Simulation summary

A sheet of MgZnBr4 was studied in HSE03, where its calculated band gap equals 4.70 eV.
Experimentally, SnS (herzenbergite, Pnma) has a density of 5.2 g/cm³ (from X-ray cell). Within rev-vdW-DF2, orthorhombic SnS [Cmce] is found to have a calculated density of 4.969 g/cm3, an average nearest-neighbour interatomic distance of 2.635 Å, a lattice parameter along the a axis of 5.797 Å, a length of lattice vector b of 5.883 Å, a unit-cell parameter c of 11.82 Å and a mean distance d_avg of the 4 nearest atoms from the S site of 2.797 Å.
tetragonal ZrSF2 [P4/mmm] was studied in GGA-PBEsol, where its B0 equals 95 GPa.
Within SevenNet-l3i5 (machine-learned potential), MnCoAgSn [F-43m] (-1.6% uniaxial strain along [111]) is found to have an atomic volume of 16.0 Å³/atom.